DFT results

Nb2RuIrO8 (space group Imm2), +1.5% biaxial strain in the (001) plane by TM -> net magnetic moment 0.08 μB/atom
NiCuGaAl (space group F-43m) by N12 -> formation energy -0.39 eV/atom
HfTiCo2B6 (space group C2/m) by PET-OMAD-S (machine-learned potential) -> volume 8.5 Å³/atom
Sc2Se2Te (space group R3m) by optPBE-vdW -> elastic constant C13 10.01 GPa, elastic constant C33 35.69 GPa, elastic constant C44 9.55 GPa, Poisson's ratio (Hill average) 0.240
TlNa2Bi (space group Pmmn) by PET-MAD-S 1.6 (machine-learned potential) -> volume 28.3 Å³/atom
TiCo2NiAl2 (space group Amm2) by PBEsol -> formation energy -0.59 eV/atom
Cd2GeO4 (space group I4/mmm), using the Pb2GeO4 cell parameters by LAK -> onset of strong absorption (10 per μm) 2.288 eV, reflectance at 589 nm 18.11 %, refractive index at 589 nm 2.400, extinction coefficient at 589 nm 0.405, refractive index at 193 nm 1.780, extinction coefficient at 193 nm 0.913
ScAl3N4 (space group Amm2), C2 configuration by WC (remark: doubtful: it includes the strain energy of another functional's geometry) -> energy relative to the Amm2 order 0.011 meV/atom
In3GaAl2As5P (space group Cm) by PBEsol0 -> calculated smallest direct gap 1.828 eV, median energy of the optical transitions 5.143 eV
NaBiTi2O6 (space group P4mm) by BLYP (remark: doubtful) -> hole mass (harmonic mean over directions) 1.604 m_e
VCo3 (space group P63/mmc), (10-10) plane strained biaxially by -3%, remaining dimensions unchanged by HSE06 -> calculated band gap 0.00 eV
SrRuFeO6 (space group P-31c), -3% (0001) biaxial strain by PBEsol (remark: doubtful) -> volume 12.5 Å³/atom